DFT results

With r2SCAN, we obtain for monoclinic BaY2TiO6 (#7) a calculated density of 5.63 g/cm^3, an energy relative to competing phases of 95 meV/atom and a cohesion energy of 6.75 eV atom⁻¹. With derived from diffusion Monte Carlo on cohesion (with LDA's fixed nodes) and from the RPA on formation and cohesion (on r²SCAN's orbitals), we obtain for rhombohedral C5HB2N2 (#166) a RPA underbinding in the cohesive energy of 0.42 eV atom⁻¹. With r2SCAN, we obtain for rhombohedral MgNbO3 (#161) a bulk elastic modulus of 185 GPa. Calculations on Cu2IBr (P3m1) with r2SCAN yield a calculated density of 5.48 g/cm^3, an energy relative to competing phases of 38 meV/atom and a cohesion energy of 2.85 eV atom⁻¹.